Calculated properties

BiIn2Sb3 (space group P-6m2)
functional: r2SCAN+rVV10
remark: doubtful: the cell and its end members may not have kept one structure
energy relative to the composition-weighted average of InBi2 and InSb2 in their P6/mmm forms: 1.602 meV atom⁻¹